Calculated properties

Compound & Space group & System & Functional & Result \\
\hline
trigonal Bi$_2$SnSb$_2$Te$_7$ & No. 156 & (0001)-plane biaxial strain: +1.6% & rev-vdW-DF2 & energy relative to the unstrained cell 3.261 meV/atom; mean in-plane stress, positive in tension 0.965 GPa \\
orthorhombic ordered Sn$_{0.5}$Ge$_{0.5}$TiO$_4$ & No. 47 & +0.8% axial strain in the [001] direction & MACE-MPA-0 (machine-learned potential) & energy relative to the unstrained cell 0.752 meV/atom; uniaxial stress, positive in tension 2.720 GPa \\